Calculated properties

Compound  Symmetry  Functional  Bulk modulus B [GPa]
Ru₄NbY₃  P4/mmm  PET-OMat-S (machine-learned potential)  131
AlSrO₃  Pm3̄m  r2SCAN meta-GGA  169